DFT results

Crystal; Space group; Case; Functional; Result
Pd7In; I4/mmm; -; revTPSS; "density ρ 11.86 g cm⁻³; Fermi-level density of states 1.25 per eV per atom"
monoclinic LiMnW2O8; C2/c, no. 15; -; r2SCAN+U; "density ρ 7.14 g cm⁻³; signed distance to the hull of all other phases (positive above) 5 meV atom⁻¹"
Mg2ScSbO6; R3; -; DFT-r2SCAN; "density ρ 4.72 g cm⁻³; signed distance to the hull of all other phases (positive above) -3 meV atom⁻¹; crystal binding energy relative to isolated atoms 5.44 eV per atom"
hexagonal Ni5Si3; P6_3/mcm, no. 193; -; DFT-r2SCAN; "density ρ 7.06 g cm⁻³; signed distance to the hull of all other phases (positive above) 38 meV atom⁻¹; crystal binding energy relative to isolated atoms 5.12 eV per atom; Fermi-level density of states 0.38 per eV per atom"
triclinic Na2Cu5Si4O14; P-1, no. 2; -; r2SCAN+U; "density ρ 3.94 g cm⁻³; signed distance to the hull of all other phases (positive above) 13 meV atom⁻¹"
tetragonal Fe11Co5; P4/mmm, no. 123; -; DFT-r2SCAN; "density ρ 8.25 g cm⁻³; signed distance to the hull of all other phases (positive above) 4 meV atom⁻¹; crystal binding energy relative to isolated atoms 4.84 eV per atom; Fermi-level density of states 0.39 per eV per atom"
Ag2BeGeSe4; I-42m; -; r2SCAN+rVV10; "density ρ 5.61 g cm⁻³; signed distance to the hull of all other phases (positive above) 69 meV atom⁻¹; crystal binding energy relative to isolated atoms 3.48 eV per atom"
triclinic Sr12FeW8O36; P-1, no. 2; spin-unpolarized; DFT-r2SCAN; "density ρ 7.12 g cm⁻³; crystal binding energy relative to isolated atoms 6.18 eV per atom; Fermi-level density of states 0.26 per eV per atom"
cubic Y4Pd12P; Im-3m, no. 229; -; DFT-r2SCAN; "density ρ 9.47 g cm⁻³; signed distance to the hull of all other phases (positive above) -20 meV atom⁻¹; crystal binding energy relative to isolated atoms 4.99 eV per atom; Fermi-level density of states 0.20 per eV per atom"
monoclinic Ba2Ru3O8; C2/m, no. 12; -; DFT-r2SCAN; "density ρ 6.03 g cm⁻³; signed distance to the hull of all other phases (positive above) 67 meV atom⁻¹; crystal binding energy relative to isolated atoms 5.30 eV per atom"
tetragonal Al2SiTe; I-42d, no. 122; -; r2SCAN+rVV10; "density ρ 3.32 g cm⁻³; signed distance to the hull of all other phases (positive above) 41 meV atom⁻¹; crystal binding energy relative to isolated atoms 3.88 eV per atom"
tetragonal ordered PbTe0.8Se0.2; I4/mmm, no. 139; -; r2SCAN+rVV10; "density ρ 8.13 g cm⁻³; signed distance to the hull of all other phases (positive above) 15 meV atom⁻¹; crystal binding energy relative to isolated atoms 3.33 eV per atom"
orthorhombic LaYTe3; Cmcm, no. 63; -; DFT-r2SCAN; "density ρ 5.93 g cm⁻³; signed distance to the hull of all other phases (positive above) 8 meV atom⁻¹; crystal binding energy relative to isolated atoms 4.76 eV per atom"
orthorhombic Rb2AlF5; Pnma, no. 62; -; DFT-r2SCAN; "density ρ 3.98 g cm⁻³; signed distance to the hull of all other phases (positive above) -5 meV atom⁻¹; crystal binding energy relative to isolated atoms 4.70 eV per atom"
ZrCo2Si2; I4/mmm; -; DFT-PBEsol; "density ρ 6.70 g cm⁻³; signed distance to the hull of all other phases (positive above) -28 meV atom⁻¹; Fermi-level density of states 0.48 per eV per atom"
orthorhombic La2Pd4Al3; Cmce, no. 64; -; DFT-r2SCAN; "density ρ 7.50 g cm⁻³; signed distance to the hull of all other phases (positive above) 30 meV atom⁻¹; crystal binding energy relative to isolated atoms 4.76 eV per atom; Fermi-level density of states 0.63 per eV per atom"
triclinic CrHf14ZrO32; P1, no. 1; -; DFT-r2SCAN; "density ρ 9.57 g cm⁻³; signed distance to the hull of all other phases (positive above) 28 meV atom⁻¹; crystal binding energy relative to isolated atoms 7.61 eV per atom"
tetragonal NaLa3GeMo3O16; P-4, no. 81; -; DFT-HSE06; "density ρ 5.30 g cm⁻³; signed distance to the hull of all other phases (positive above) -7 meV atom⁻¹"
CdAlSbS; Pca21; -; DFT-r2SCAN; "density ρ 4.50 g cm⁻³; signed distance to the hull of all other phases (positive above) 30 meV atom⁻¹; crystal binding energy relative to isolated atoms 3.11 eV per atom"
LiMgZr; P4/nmm; -; DFT-r2SCAN; "density ρ 3.11 g cm⁻³; signed distance to the hull of all other phases (positive above) 17 meV atom⁻¹; crystal binding energy relative to isolated atoms 3.01 eV per atom; Fermi-level density of states 0.52 per eV per atom"
orthorhombic Ca3In2O6; Pmc2_1, no. 26; -; DFT-r2SCAN; density ρ 5.07 g cm⁻³
Cu2ZnGeTeSe3; Cm; -; r2SCAN+rVV10; "density ρ 5.75 g cm⁻³; signed distance to the hull of all other phases (positive above) 29 meV atom⁻¹; crystal binding energy relative to isolated atoms 3.43 eV per atom"
orthorhombic Ga15Mo8AsO48; Fmm2, no. 42; -; r2SCANh; "density ρ 6.01 g cm⁻³; signed distance to the hull of all other phases (positive above) 71 meV atom⁻¹"
rhombohedral Y4TeS2; R-3m, no. 166; -; r2SCAN+D4; "density ρ 5.10 g cm⁻³; signed distance to the hull of all other phases (positive above) 40 meV atom⁻¹; Fermi-level density of states 0.34 per eV per atom"
monoclinic TiIr4; C2/m, no. 12; spin-unpolarized; DFT-r2SCAN; "density ρ 18.85 g cm⁻³; crystal binding energy relative to isolated atoms 7.11 eV per atom; Fermi-level density of states 0.817 per eV per atom"
Ba15CrP48; P1; -; r2SCAN+rVV10; "density ρ 3.78 g cm⁻³; signed distance to the hull of all other phases (positive above) 52 meV atom⁻¹; crystal binding energy relative to isolated atoms 4.01 eV per atom"
orthorhombic BaAgPb4; Cmcm, no. 63; -; r2SCAN+rVV10; "density ρ 9.81 g cm⁻³; crystal binding energy relative to isolated atoms 3.25 eV per atom; Fermi-level density of states 0.44 per eV per atom"
tetragonal Ba16YAg8Sc7O32; I4/mmm, no. 139; -; DFT-r2SCAN; "density ρ 5.69 g cm⁻³; signed distance to the hull of all other phases (positive above) 8 meV atom⁻¹; crystal binding energy relative to isolated atoms 5.48 eV per atom"
cubic VIn31P32; P-43m, no. 215; -; r2SCAN+rVV10; "density ρ 4.71 g cm⁻³; signed distance to the hull of all other phases (positive above) 23 meV atom⁻¹; crystal binding energy relative to isolated atoms 3.48 eV per atom"
monoclinic Hf3Pd4As4; Pm, no. 6; -; DFT-r2SCAN; "density ρ 10.61 g cm⁻³; signed distance to the hull of all other phases (positive above) -14 meV atom⁻¹; crystal binding energy relative to isolated atoms 5.12 eV per atom; Fermi-level density of states 0.08 per eV per atom"
monoclinic ZnFeSi2O6; C2/c, no. 15; -; r2SCAN+rVV10; "density ρ 4.14 g cm⁻³; signed distance to the hull of all other phases (positive above) 47 meV atom⁻¹; crystal binding energy relative to isolated atoms 5.73 eV per atom"
Sc2GeN; P63/mmc; -; DFT-r2SCAN; "density ρ 4.78 g cm⁻³; signed distance to the hull of all other phases (positive above) 100 meV atom⁻¹; crystal binding energy relative to isolated atoms 5.61 eV per atom; Fermi-level density of states 0.26 per eV per atom"